Calculated properties

[hybrid DFT (HSE06)] Hg3SSe2 [Cc, no. 9], (010)-oriented surface, 12.8 Å thick: theoretical band gap = 0.99 eV
[hybrid DFT (HSE06)] Na2RbSbO4 [I-42m, no. 121]: theoretical band gap = 4.49 eV